H substituting for O (site 3 of 4) in LaTaO4 (space group Cmc21) (1 in 16) was studied in HSE, where its calculated maximum gap around the Fermi energy equals 4.210 eV and its calculated energy gap between occupied and unoccupied states equals 0.000 eV.
Br substituting for Cl (Br$_{\mathrm{Cl}}$) in CrFCl$_{2}$ (space group Immm) (site fraction 1/16) was studied in MVS, where its calculated maximum gap around the Fermi energy equals 2.020 eV and its calculated energy gap between occupied and unoccupied states equals 2.020 eV.